HSE06 gives a Ga atom (bonded to 3 O at 1.87 to 1.91 Å and 1 N at 1.90 Å; bonded to the added N; 2.6 Å into the amorphous InGaZn4O7 from the interface) at an O vacancy with added N (charge -1; 0.9 Å into the amorphous InGaZn4O7 from the interface) in a stack of amorphous Al2O3 on an amorphous InGaZn4O7 substrate (remark: one small model of the interface) an intrinsic-atomic-orbital (IAO) charge of Ga (ground state) of 0.94 e.

HSE06 gives a Ga atom (bonded to 1 O at 1.91 Å and 3 N at 1.92 to 1.96 Å; bonded to the added O; 1.6 Å into the GaN from the interface at the N face (000-1) of GaN) at an N dangling bond (backed by three Ga) with O in place of the N (charge 0; 1.2 Å into the GaN from the interface at the N face (000-1) of GaN) in a stack of Al2SiO5 on GaN(0001) (remark: one small model of the interface) an intrinsic-atomic-orbital (IAO) charge of Ga (ground state) of 0.94 e.